Computed values

Within harmonic transition-state theory on rev-vdW-DF2, MoI₄* + SiCl₃* → MoI₃* + SiCl₃I* on the Mo/Si-terminated tetragonal MoSi₂(110) surface (remark: this method missed its lab check on barriers) is found to have a log10 of the forward rate constant in site⁻¹ s⁻¹ at 200 °C and unit coverages of 3.7, a log10 of the forward rate constant in site⁻¹ s⁻¹ at 300 °C and unit coverages of 5.3, a log10 of the forward rate constant in site⁻¹ s⁻¹ at 400 °C and unit coverages of 6.4 and a log10 of the site-normalized backward rate constant in s⁻¹ at unit coverages, 300 °C of 11.5. Within PBE0-D3(BJ)//ωB97X-D3(BJ), Al(CH₃)₂Cl + (CH₃)₂NNH₂ → Al(CH₃N(CH₃)NH)(CH₃)Cl + CH₄ (protonolysis, gas phase) (remark: the same calculation in ωB97M-V missed its lab check on activation energies) is found to have a 298 K activation enthalpy for the singlet channel measured from the separated-reactant asymptote of -2.8 kJ mol⁻¹. Within DD-r2SCAN, an aluminum atom occupying a germanium lattice site in alpha-quartz GeO₂ (#152) (total spin moment of 1 μB in the 0 charge state and 0 μB in the -1 charge state) (remark: such values missed their lab check) is found to have a lattice relaxation energy in charge state 0, starting from the relaxed structure of charge state -1 of 1.29 eV, an electron–phonon coupling strength (Huang–Rhys factor) in charge state 0, from the geometry of charge state -1 of 33, an effective vibrational quantum ħΩ at charge 0 along the generalized coordinate Q between charge states 0 and -1 of 33 meV, a lattice relaxation energy in charge state -1, starting from the relaxed structure of charge state 0 of 1.63 eV, an electron–phonon coupling strength (Huang–Rhys factor) in charge state -1, from the geometry of charge state 0 of 35 and an effective vibrational quantum ħΩ at charge -1 along the generalized coordinate Q between charge states 0 and -1 of 42 meV. An O atom (bonded to 3 In and 1 Zn; 3.38 Å from the defect) at an O vacancy holding one H (charge +1; as H on metal; the missing O was bonded to 4 In; nearest metals In at 2.1 Å, In at 2.1 Å, In at 2.5 Å, In at 2.9 Å and Zn at 3.7 Å) in amorphous InGaZnO_x (In/Ga/Zn molar ratio 10/1/1) was studied in LAK on r2SCAN geometries (remark: such values missed their lab check; a learned potential made the glass), where its ¹⁷O C_Q equals -1.57 MHz.